rev-vdW-DF2 predicts that CH3CH(CH3)NC(CH3)NC(CH3)CH3 adspecies on the Al termination of NiAl(100) has a minimum bond length from adsorbed-species carbon to surface aluminum of 2.18 angstrom, a minimum bond length from adsorbed-species nitrogen to surface aluminum of 1.88 angstrom, a maximum C–C bond distance in the adsorbate of 1.53 angstrom and a maximum C-N bond length within the adsorbate of 1.52 angstrom. rev-vdW-DF2 gives CCCHC(CF2)O adsorbed on the Al/Cu-terminated (101) surface of θ-CuAl2 a minimum bond length from adsorbed-species carbon to surface aluminum of 2.00 angstrom, a minimum bond length from adsorbed-species carbon to surface copper of 2.25 angstrom, a minimum bond length from adsorbed-species oxygen to surface aluminum of 1.97 angstrom, a maximum C–C bond distance in the adsorbate of 1.46 angstrom, an intra-adsorbate C–H bond length of 1.10 angstrom and an intra-adsorbate C–O bond length of 1.40 angstrom. rev-vdW-DF2 gives CCCCC* on Al/Cu-terminated η2-CuAl(001), Miller indices in the b < c < a setting a minimum bond length from adsorbed-species carbon to surface aluminum of 2.06 angstrom and a maximum C–C bond distance in the adsorbate of 1.35 angstrom. r²SCAN+rVV10 predicts that GaMe3 adsorbed on bare α-Al2O3(1-102) (associative (non-dissociative) adsorption at 0.82 nm⁻²) has a min. d(C–Al), adsorbate C to surface Al of 2.19 angstrom, a min. d(Ga–O), adsorbate Ga to surface O of 1.95 angstrom and a largest Ga-C bond length change upon adsorption of 0.159 angstrom.